| compound | system | functional | ΔZPE of activation from the adsorbed state [eV] | ZPE correction to the transition-state energy (vs. separated reactants) [eV] | ZPE contribution to the adsorption energy of the unreacted adsorbed state [eV] | reaction ZPE change, ΔZPE_rxn (product minus separated reactants) [eV] |
|---|---|---|---|---|---|---|
| (2×1)-reconstructed Si(100) with OH/H-capped dimers (one of each per dimer), every OH on the same side of the row | etch step (*Si)2(*SiH)Si(OH) + HCl(g) → (*Si)2SiCl(OH) + *SiH2 (HCl breaking the Si-Si dimer bond), periodic surface cell, 1.18 nm² in area | r2SCAN+rVV10 | -0.08 | -0.02 | 0.06 | 0.07 |